Simulation summary

1. Al1 C1 Ti2 in P6_3/mmc, hexagonal, Ag_Ti defect: RPBE on r2SCAN geometries (remark: not checked against measurements) Ag impurity formation energy, referenced to bulk Ag and bulk Ti 3.54 eV
2. Pt in Fm-3m, cubic, Cl_i defect, most stable site, Cl next to 4 Pt, Cl taken from HCl with release of H2: RPBE on rescaled r2SCAN geometries (remark: not checked against measurements; run without spin, though r2SCAN would give the crystal moments; the small cell strains the interstitial, raising its energy) E_sol (no ZPE) 6.23 eV, solution energy including r2SCAN zero-point energy 6.26 eV
3. sp²-bonded a-BN, one HF molecule, at one cell's lowest site, centred 2.66 Å from the nearest atom of the undisturbed glass, closest contact H to N 1.68 Å: r2SCAN+rVV10 (remark: not checked against measurements; the glass is a bond-switching model; for the intact gas, which may also react with the glass) E(host + dissolved gas) − E(host) − E(free gas) -0.65 eV, E_sol(with ZPE) − E_sol(without ZPE) 0.07 eV
4. non-crystalline SiC hydrogenated to 42 at.% H (cell formula Si40C44H60), one CH4 molecule, at one cell's lowest site, centred 2.24 Å from the nearest atom of the undisturbed glass, closest contact H to H 2.03 Å: r2SCAN+rVV10 (remark: not checked against measurements; the glass is a bond-switching model) E(host + dissolved gas) − E(host) − E(free gas) 0.12 eV, E_sol(with ZPE) − E_sol(without ZPE) 0.10 eV
5. extra La atom in amorphous SiO2 with one OH group per six Si, charge +2, Fermi level at mid-gap, mean over cells' lowest sites: r2SCAN meta-GGA (remark: not checked against measurements; the glass is a bond-switching model; charge or spin leaves the guest in some cells) E_sol (ref. bulk La) -1.34 eV, insertion energy relative to an isolated La atom -5.27 eV
6. N1 Ti1 in Fm-3m, cubic, Si_Ti defect, rich limits set by the pure elements or spontaneous vacancies, ignoring other compounds: PBEsol on r2SCAN geometries (remark: not checked against measurements) heat of solution of bulk silicon at the Ti-rich limit 2.38 eV, heat of solution of bulk silicon at the N-rich limit -0.16 eV
7. hydrogenated amorphous silicon carbonitride (SiCN:H) with 39% H (modelled as Si36N22C28H54), one HF molecule, at one cell's lowest site, centred 2.23 Å from the nearest atom of the undisturbed glass, closest contact H to N 1.54 Å: r2SCAN+rVV10 (remark: not checked against measurements; the glass is a bond-switching model; for the intact gas, which may also react with the glass) E(host + dissolved gas) − E(host) − E(free gas) -0.86 eV, E_sol(with ZPE) − E_sol(without ZPE) 0.05 eV
8. Si4O5N2 with an amorphous structure, one He atom, at one cell's lowest site, centred 2.82 Å from the nearest atom of the undisturbed glass, closest contact He to O 2.83 Å: PBE0-D3(BJ) on r2SCAN+rVV10 geometries (remark: not checked against measurements; a learned potential made the glass) E(host + dissolved gas) − E(host) − E(free gas) -0.03 eV
9. HfSiO4 with an amorphous structure, one Ar atom, at one cell's lowest site, centred 2.76 Å from the nearest atom of the undisturbed glass, closest contact Ar to O 2.81 Å: rev-vdW-DF2 on r2SCAN+rVV10 geometries (remark: not checked against measurements; a learned potential made the glass) E(host + dissolved gas) − E(host) − E(free gas) 0.13 eV
10. TaN in P-62m, Cl trapped at a vacancy of Ta, the lowest of the inequivalent Ta sites, Cl next to 1 Ta and 6 N, including the vacancy's formation, Cl taken from Cl2 gas, removed Ta referred to the pure element: PBEsol on rescaled r2SCAN geometries (remark: not checked against measurements) E_sol (no ZPE) 5.79 eV, solution energy including r2SCAN zero-point energy 5.82 eV
11. Al2SiO5 with an amorphous structure, one triplet O2 molecule, at one cell's lowest site, centred 2.39 Å from the nearest atom of the undisturbed glass, closest contact O to O 2.55 Å: r2SCAN on r2SCAN+rVV10 geometries (remark: not checked against measurements; a learned potential made the glass; the search can miss sites where the gas takes an electron or reacts) E(host + dissolved gas) − E(host) − E(free gas) 0.77 eV
12. an extra Cu atom in amorphous Na2Si2O5, charge +2, Fermi level at mid-gap, mean over cells' lowest sites: HSE06 on r2SCAN geometries (remark: not checked against measurements; a learned potential made the glass) insertion energy relative to an isolated Cu atom -1.74 eV
13. Al3 Sc1 in Pm-3m, cubic, Rh_Al defect: RPBE on r2SCAN geometries (remark: not checked against measurements) Rh impurity formation energy, referenced to bulk Rh and bulk Al -1.30 eV
14. Rh in Fm-3m, cubic, N_i defect, most stable site, N next to 6 Rh, N taken from NH3 with release of H2: RPBE on rescaled r2SCAN geometries (remark: the same calculation in r2SCAN missed its lab check on heats of solution) E_sol (no ZPE) 2.76 eV, solution energy including r2SCAN zero-point energy 2.35 eV
15. rhodium interstitial in amorphous Ru50Zr50, relaxed from the largest voids, mean over sites: PBEsol on r2SCAN geometries (remark: not checked against measurements; a learned potential made the glass) E_sol (ref. bulk Rh) -0.75 eV, E_sol at the TS of the minimum-barrier hop (vs. bulk Rh) 0.32 eV
16. N1 W2 in I4_1/amd, tetragonal, Cu_N defect: PBEsol on r2SCAN geometries (remark: not checked against measurements; the host's order may not be its lowest) heat of solution of copper (references: bulk Cu, N2) 4.81 eV
17. Co1 Si2 in Fm-3m, cubic, Ag_Si defect: RPBE on r2SCAN geometries (remark: not checked against measurements) Ag impurity formation energy, referenced to bulk Ag and bulk Si 2.50 eV
18. RuAl in Pm-3m, Co on Al's site: r2SCAN meta-GGA (remark: not checked against measurements) Co impurity formation energy, referenced to bulk Co and bulk Al 1.80 eV
19. an extra Ru atom in amorphous Si3N4, charge -1, Fermi level at mid-gap, mean over cells' lowest sites: DD-PBE0 on r2SCAN geometries (remark: not checked against measurements; a learned potential made the glass; the guest binds to a flaw of the glass in some cells) insertion energy relative to an isolated Ru atom -3.18 eV
20. TiSi2 in Fddd, N trapped at a vacancy of Ti, N next to 2 Si, including the vacancy's formation, N taken from NH3 with release of H2, removed Ti referred to the pure element: r2SCAN+rVV10 on rescaled r2SCAN geometries (remark: not checked against measurements) E_sol (no ZPE) 5.03 eV, solution energy including r2SCAN zero-point energy 4.61 eV
21. C1 Ta1 in Fm-3m, cubic, O trapped at a vacancy of C, O next to 6 Ta, including the vacancy's formation, O taken from H2O with release of H2, removed C referred to the pure element: r2SCAN+rVV10 on rescaled r2SCAN geometries (remark: not checked against measurements) E_sol (no ZPE) -0.05 eV, solution energy including r2SCAN zero-point energy -0.30 eV
22. Re in P6_3/mmc, hexagonal, Mo_Re defect: RPBE on r2SCAN geometries (remark: not checked against measurements) dissolution energy of Mo, referenced to bulk Mo 0.49 eV
23. organosilicate glass (SiCOH) with CH2 as a quarter of its bridges (modelled as Si32C16O48H32), one H2O molecule, at one cell's lowest site, centred 2.52 Å from the nearest atom of the undisturbed glass, closest contact H to O 2.09 Å: PBE0-D3(BJ) on r2SCAN+rVV10 geometries (remark: not checked against measurements; the glass is a bond-switching model) E(host + dissolved gas) − E(host) − E(free gas) -0.49 eV
24. Mo1 Si2 in I4/mmm, tetragonal, Ti_Si defect: RPBE on r2SCAN geometries (remark: not checked against measurements; may not be converged with the cell's size) Ti impurity formation energy, referenced to bulk Ti and bulk Si 0.89 eV
25. Ir1 O2 in P4_2/mnm, tetragonal, W_i defect: RPBE on r2SCAN geometries (remark: not checked against measurements; it pushes an atom of Ir off its site) dissolution energy of W, referenced to bulk W 2.60 eV
26. Hf1 N1 in Fm-3m, cubic, F trapped at a vacancy of N, F next to 6 Hf, including the vacancy's formation, F taken from HF with release of H2, removed N referred to the pure element: RPBE on rescaled r2SCAN geometries (remark: not checked against measurements) E_sol (no ZPE) 3.68 eV, solution energy including r2SCAN zero-point energy 3.60 eV
27. densified a-SiO2, one CO2 molecule, at one cell's lowest site, centred 3.02 Å from the nearest atom of the undisturbed glass, closest contact O to O 2.68 Å: r2SCAN on r2SCAN+rVV10 geometries (remark: not checked against measurements; the glass is a bond-switching model) E(host + dissolved gas) − E(host) − E(free gas) 0.06 eV
28. TiSi2O6 with an amorphous structure, one H2 molecule, at one cell's lowest site, centred 2.84 Å from the nearest atom of the undisturbed glass, closest contact H to O 2.82 Å: r2SCAN on r2SCAN+rVV10 geometries (remark: not checked against measurements; a learned potential made the glass; bonds of the glass change; counted from a lower form of the glass) E(host + dissolved gas) − E(host) − E(free gas) -0.04 eV
29. InGaZnO4 with an amorphous structure, one H2O molecule, at one cell's lowest site, centred 2.09 Å from the nearest atom of the undisturbed glass, closest contact H to O 1.45 Å: r2SCAN+rVV10 (remark: not checked against measurements; a learned potential made the glass; for the intact gas, which may also react with the glass) E(host + dissolved gas) − E(host) − E(free gas) -0.83 eV, E_sol(with ZPE) − E_sol(without ZPE) 0.10 eV
30. lithium interstitial in amorphous WO3, charge +1, Fermi level at mid-gap, mean over cells' lowest sites: HSE06 on r2SCAN geometries (remark: not checked against measurements; a learned potential made the glass; the glass settled further in some cells) insertion energy relative to an isolated Li atom -6.61 eV
31. organosilicate glass (SiCOH) with two methyl groups to three Si (modelled as Si27C18O45H54), one Xe atom, at one cell's lowest site, centred 2.93 Å from the nearest atom of the undisturbed glass, closest contact Xe to H 3.07 Å: r2SCAN on r2SCAN+rVV10 geometries (remark: not checked against measurements; the glass is a bond-switching model) E(host + dissolved gas) − E(host) − E(free gas) 0.01 eV
32. TiB2 in P6/mmm, Cu on Ti's site, rich limits set by the pure elements or spontaneous vacancies, ignoring other compounds: optB86b-vdW on r2SCAN geometries (remark: not checked against measurements; may not be converged with the cell's size) heat of solution of bulk copper at the Ti-rich limit 5.07 eV, heat of solution of bulk copper at the B-rich limit 1.78 eV